Computed values

- gamma-TiCu (space group P4/nmm), (0 0 1) slab, 11.7 Å film: GGA-PBE (remark: doubtful: it includes the strain energy of another functional's geometry) surface energy 2.50 J/m2
- Pt₁₀AuAlP₂ (space group Pmmm), point defect Va_Pt⁰ (12-fold site), 28-atom cell: GGA-PBE mean outward shift of the defect site's first shell of neighbours -0.056 Å, largest shift of a host atom 0.244 Å
- Ga₃PAsSb (space group P3m1), point defect Sn_Sb, 1 in 4: GGA-PBE (remark: doubtful) substitution energy 0.52 eV
- Ba2SrCaTi4O12 (space group I4/mmm): vdW-DF-cx (remark: doubtful: it includes the strain energy of another functional's geometry) energy of formation -3.48 eV/atom
- ilmenite-type MgTiO₃, (0001) slab, 14.0 Å film: GGA-PBE mean distance to the nearest neighbour 1.878 Å, distance between the film's outermost nuclei 12.65 Å, shortest distance between two atoms 1.754 Å
- GaSb (space group Pa3̄): GGA-PBE volume 27.4 Å³/atom
- W₂MoSi₆ (space group Fmmm), (0 0 1) slab, 20.4 Å film: rVV10 work function 4.46 eV
- FeNiB2 (space group Pmn21), (100) surface, 7.7 Å film: r²SCAN (remark: doubtful) density of states within about 0.2 eV of the Fermi level 0.375 states/eV per atom
- Bi₂Sb₂Se₃Te₃ (space group Cm), (0 1 0) slab, 6.3 Å film: PET-MAD-S 1.6 (machine-learned potential) surface energy 0.30 J/m2
- AlBP2 (space group P3m1), (11-20) surface, 7.0 Å film: HSE06@PBE calculated band gap 1.90 eV
- Bi2Sb2SeTe5, neutral Te vacancy (site 3 of 5) in a sheet, 20-atom cell: HSE (remark: doubtful) electron affinity 4.69 eV
- body-centered cubic Nb, point defect W_Nb, 1 in 32: r²SCAN (remark: doubtful) density of states within about 0.4 eV of the Fermi level 1.301 states/eV per atom
- Nb₂WVO₈ (space group Cmm2), (0 1 0) slab, 6.8 Å film: r²SCAN (remark: not the ground state) work function 4.85 eV
- Co₂PtCu (space group Pmmm), (1 1 0) slab, 8.4 Å film: GGA-PBEsol mean distance to the nearest neighbour 2.449 Å, distance between the film's outermost nuclei 6.488 Å, shortest distance between two atoms 2.354 Å
- W₂SSe₃ (space group C2/m): PET-MAD-S 1.6+D3(BJ) (machine-learned potential) volume 20.1 Å³/atom
- monoclinic ZrO₂ (space group P2₁/c), (0 1 0) slab, 10.5 Å film: rigid-ion Morse (force field) surface energy 3.87 J/m2; vs measured: ZrO2 (monoclinic, P21/c): mean surface energy = 2.9 J/m² (surface enthalpy, hydrated surface, averaged over facets, calorimetry on nanoparticles)
- SnGeSiC (space group Pmn2₁): PET-OMat-S (machine-learned potential) energy of mixing from Ge2SiC and Sn2SiC in the Pmn21 structure -15.25 meV/atom
- Ge₃SSeTe (space group P3m1), point defect Va_Se⁰, 24-atom cell: HSE06@PBE calculated widest gap near the Fermi level 0.682 eV, calculated gap between filled and empty levels 0.682 eV
- YScSiO₅ (space group C2), point defect Va_O⁰ (site 2 of 10), 32-atom cell, from the pure elements: r²SCAN defect formation energy 6.95 eV
- BiSbSn₂O₇ (space group Imma): BLYP (remark: doubtful) mean electron mass 0.57 m_e
- Ta₂Mo (space group Fmmm): GGA-PBEsol density of states within about 0.4 eV of the Fermi level 0.871 states/eV per atom
- isoferroplatinum (Pt₃Fe), point defect Ru_Fe, 25% Ru: GGA-PBEsol (remark: not the ground state; doubtful) density of states within about 0.4 eV of the Fermi level 1.076 states/eV per atom, spin polarisation near the Fermi level -18.52 %, net spin moment of the cell 10.22 μB, largest spin moment on one atom 3.252 μB
- Al5P4As (space group I-4), (100) surface, 4.4 Å film: revPBE electron affinity 4.54 eV
- Sn5Si3 (space group P-43m): optB88-vdW bulk modulus 49 GPa